* CaPtSi (Pnma, orthorhombic): the RPA on the bulk modulus (on r²SCAN's orbitals) bulk modulus in the random-phase approximation 112 GPa
* ZrMnSi (Pnma), (112) surface: DFT (r2SCAN) WF 4.13 eV
* TiRuO4 (Cmmm), (010) surface: DFT (r2SCAN) WF 5.73 eV
* PtSe (P42/mmc, tetragonal): hybrid DFT (HSE06) theoretical band-gap energy 0.93 eV